Computed values

SbPS4 [C2221] | r²SCAN | calculated minimum direct band gap: 2.253 eV
SnSiGe2 [P3m1] | HSEsol | density of states N(E) averaged over approximately E$_{F}$ ± 0.4 eV: 0.141 states/eV per atom
Zn$_{2}$HgSSe$_{2}$ [Pm, #6], neutral point defect Hg$_{\mathrm{S}}$ (next to 3 Hg and 1 Zn), 24-atom supercell, referenced to the pure elements | r²SCAN | defect formation enthalpy ΔH$_{f}$: 2.42 eV
scandium aluminum nitride ScAlN$_{2}$ [P3m1, #156], (11$\bar{2}$0) surface, film 5.0 angstroms in thickness | r²SCAN | E$_{vac}$ − E$_{CBM}$: 2.23 eV
WTaSSe$_{3}$ [Cm, #8], point defect Nb$_{\mathrm{Ta}}$ (next to 1 S and 5 Se), 1 out of 4 | r2SCAN+D3(BJ) | density of states N(E) averaged over approximately E$_{F}$ ± 0.4 eV: 0.333 states/eV per atom
KZnP [P63/mmc], Se substituting for P, 1 in 8 | GAM (remark: doubtful) | total magnetic moment per cell: 0.316 Bohr magnetons | largest atomic spin magnetic moment: 0.005 Bohr magnetons
YScPt$_{2}$ intermetallic [Fm$\bar{3}$m, #225], (110) surface, film 9.5 angstroms in thickness | HSEsol | calculated bandgap energy: 0.00 eV
stannite-type SnHgCu$_{2}$Se$_{4}$, point defect Pt$_{\mathrm{Cu}}$, 1 out of 8 | r²SCAN | cell length a: 5.851 angstrom | c: 11.63 angstrom | average bond length at the dopant site (4 nearest neighbors): 2.469 angstrom | ΔV$_{atom}$/V$_{atom}$: 0.827 %
Zr$_{2}$Hf$_{2}$S$_{7}$Te [Pm, #6], point defect Ta$_{\mathrm{Zr}}$ (next to 4 S and 2 Te), 1 out of 4 | r2SCAN+D3(BJ) | cell length a: 6.316 angstrom | b-axis length: 3.640 angstrom | c: 12.14 angstrom | average bond length at the dopant site (6 nearest neighbors): 2.588 angstrom | ΔV$_{atom}$/V$_{atom}$: -2.335 %
VTa$_{2}$C$_{2}$Si [I4mm, #107] | r²SCAN | density of states N(E) averaged over approximately E$_{F}$ ± 0.4 eV: 0.382 states/eV per atom
Al$_{4}$InAs$_{3}$Sb$_{2}$ (010) [Imm2, #44], film 8.4 angstroms in thickness | HSE06 | specific surface energy: 0.64 J/m^2
Ca2CoC [I-42d] | mTASK | density of states N(E) averaged over approximately E$_{F}$ ± 0.4 eV: 0.530 states/eV per atom
lanthanum titanium iridium germanide La$_{2}$TiIr$_{4}$Ge$_{3}$ [P$\bar{4}$m2, #115], neutral point defect Ir$_{\mathrm{i}}$, supercell of 30 atoms | r²SCAN | density of states N(E) averaged over approximately E$_{F}$ ± 0.4 eV: 0.517 states/eV per atom
AgLi$_{2}$AsSeS$_{3}$ [Cm, #8] | PET-MAD-S 1.6 (machine-learned potential) | bulk modulus B$_{0}$: 38 GPa
silver antimonide Ag$_{8}$Sb [I4/mmm, #139] | PBEsol | E$_{form}$: 0.01 eV per atom
barium manganese nitride BaMnN$_{3}$ [Cmcm, #63], (100) surface, film 8.3 angstroms in thickness | BEEF-vdW | work function: 3.97 eV